La<sub>2</sub>Au<sub>2</sub>CuPt<sub>3</sub> in Cm, ε<sub>biax</sub> = +1.2% in the (001) plane | DFT (r2SCAN) | longest Pt–neighbour distance in the first coordination sphere 3.215 angstrom | lattice strain perpendicular to the (001) planes -1.412 %
Lu3CuO6 in P-1, -3% uniaxial strain along [010] | DFT (r2SCAN) | cell parameter a 3.502 angstrom | lattice parameter b 5.171 angstrom | unit-cell edge length c 6.859 angstrom | mass density 9.359 g/cm^3 | avg. NN distance r<sub>NN</sub> 2.001 angstrom | smallest first-neighbour distance of copper 1.837 angstrom
Cu<sub>2</sub>NiSn<sub>3</sub> in Cmmm | DFT (PBEsol) | Θ<sub>D</sub> (elastic) 264.4 K
TaMoN in P4/nmm | DFT (PBEsol) (remark: doubtful: two programs disagree under PBEsol) | reflectivity R(λ = 589 nm) 46.17 % | absorption index k at 589 nm 2.390 | absorption index k at 193 nm 2.346